Formula	System	Functional	Remark	Energy of molecular adsorption, with negative values meaning bound [eV]
amorphous TiO2 with 4.1 OH per nm²	H2 adsorbed on a full inhibitor layer of aniline (bound by aniline + OH* → C6H6N* + H2O; 2.7 per nm²), 1.46 nm² cell	r²SCAN+rVV10	this method missed its lab check on layers' densities and losses; one patch of a glass that a learned potential made	-0.15